DFT results

crystal	symmetry	experimental value	theory	calculated bandgap [eV]
BaNaAs	Pnma	-	an optimally tuned hybrid with spin-orbit coupling	1.88
CuAgF5	P-1	-	HSE	2.06
Sn2Mg3P4Te	P1	-	r2SCANh	2.20
SiAs2O4	P4_2/m	-	HSE	2.54
Ti2PoO6	P-31m	-	r2SCAN+rVV10	1.65
NbS4	Ibam	-	HSE06 with spin-orbit coupling	1.75
MgBeC	P63/mmc	-	HSE	1.21
TlFeF6	R-3	-	HSE	4.26
VLi2O3Cl	P2_1/m	-	r2SCAN+rVV10	3.34
InAgTe2	R-3m	InAgTe2 (I-42d): band gap 1.0 eV (bulk)	r²SCAN	0.00
TlRb2Sb	Fm-3m	-	HSE	0.98
Cs2K3Zn5As5	Cm	-	HSE	1.12